Simulation summary

crystal  case  method  remark  result
β-Si$_{3}$N$_{4}$(0001) slab terminated by 6.0 NH$_{2}$ and 6.0 NH per square nanometer of surface  Si atom (in C6H15O3Si; bonded to 3 O, and to N of the surface) of the adsorbed product of the step N-H* + Si(OEt)4 → N-Si(OEt)3* + EtOH, adsorbate coverage of 0.67 per nm²  PBEsol ΔSCF on r2SCAN+rVV10 geometries  not checked against measurements; the product may have lower forms  core-level Si 2p3/2 binding-energy shift (relative to Si bonded to 4 O in gaseous Si(OEt)4) -1.45 eV
organosilicate glass (SiCOH) with CH3/Si = 2/3 (Si$_{27}$C$_{18}$O$_{45}$H$_{54}$ model)  one Xe atom, diffusion bottleneck in a single cell, its center 1.8 Å from the closest atom of the guest-free glass, closest contact d(Xe–H) = 2.89 Å  r2SCAN+rVV10  not checked against measurements; the glass is a bond-switching model; the top is approximate, as no saddle converged  bottleneck energy of the easiest permeation path through the glass, relative to the permeant in vacuum 0.41 eV; overall diffusion barrier along the optimal minimum-energy path (MEP) through the glass, referenced to the lowest-energy site 0.67 eV; ZPVE contribution to the permeation energy barrier 0.01 eV